Simulation summary

Q: What does BEEF-vdW give for neutral interstitial sulfur (S_i) in trigonal Ti2S3 (P-31c, #163) (simulation box of 40 atoms)?
A: The DOS near EF (about ±0.4 eV) is 0.559 states/eV per atom.

Q: What does PBEsol give for the (001) facet of monoclinic Ni3Ir8 (C2/m, #12) (film thickness 9.3 Å)?
A: The surface energy σ is 3.7 J/m².

Q: What does r²SCAN give for the (100) facet of monoclinic Au2Pd8Te (C2/m, #12) (film thickness 20.6 Å)?
A: The work function Φ is 5.1 eV.

Q: What does r²SCAN give for substitutional niobium on the hafnium site (NbHf) (site 2 of 4) in rhombohedral Hf7C3 (R-3m, #166) (1 out of 28)?
A: The unit-cell parameter a is 3.246 Å, the unit-cell edge length c is 54.95 Å, the average bond length at the dopant site (6 nearest neighbors) is 2.297 Å and the volume change per atom is -0.585 %.

Q: What does HSE06 give for a thin film exposing the (100) face of MnScSi (thickness t ≈ 8 Å (ordered-cell indices))?
A: The calculated electronic band gap is 0.0 eV.

Task: estimate the r2SCAN+SOC result for Au substituting for Ir in Hf5Ir3 (P63/mcm) (8.33% Au).
Answer: DOS near EF (about ±0.4 eV) 0.807 states/eV per atom

Q: What does PBEsol give for the (100) facet of tetragonal RhLaPF (P4/nmm, #129) (film thickness 3.9 Å) (remark: doubtful)?
A: The work function Φ is 3.7 eV.

Q: What does GAM give for a neutral tin monovacancy (VSn) in tetragonal Sn2InY2 (P4/mbm, #127) (relative to the pure elements, supercell of 30 atoms) (remark: doubtful: it includes the strain energy of another functional's geometry)?
A: The energy of formation is 1.4 eV.